DFT results

| Compound | Case | Method | Remark | Result |
|---|---|---|---|---|
| densified amorphous SiO2 | one H2 molecule, at one cell's bottleneck, in a ring of 10 Si and 10 O atoms, centred 1.84 Å from the nearest atom of the undisturbed glass, closest contact H to O 2.16 Å | transition-state theory on r2SCAN+rVV10 | not checked against measurements; the glass is a bond-switching model; uncertain by an order of magnitude or more; a real film may be far more permeable | log10 of that cell's dilute-gas permeability in mol/(m s Pa) at 25 °C -27.0; log10 of that cell's dilute-gas permeability in mol/(m s Pa) at 200 °C -21.9; log10 of that cell's dilute-gas permeability in mol/(m s Pa) at 400 °C -19.2; log10 of that cell's dilute-gas permeability in mol/(m s Pa) at 900 °C -16.5 |
| organosilicate glass (SiCOH) with two methyl groups to three Si (modelled as Si27C18O45H54) | one H2 molecule | transition-state theory on r2SCAN+rVV10 | not checked against measurements; the glass is a bond-switching model; uncertain by an order of magnitude or more; a real film may be far more permeable; in some cells the top is approximate, as no saddle converged | log10 of the permeability coefficient in mol/(m·s·Pa) at infinite dilution and 25 °C, median over 5 simulation cells -14.5; log10 of the permeability coefficient in mol/(m·s·Pa) at infinite dilution and 200 °C, median over 5 simulation cells -13.8; log10 of the permeability coefficient in mol/(m·s·Pa) at infinite dilution and 400 °C, median over 5 simulation cells -13.3 |